Computed values

In2Te2S3 (C2/m, No. 12) by HSE06+D3 -> D_calc 4.722 g/cm^3, mean NN distance 2.595 angstrom, length of lattice vector a 13.30 angstrom, b 3.891 angstrom, lattice constant c 9.537 angstrom, conventional unit-cell parameter β 124.1 degrees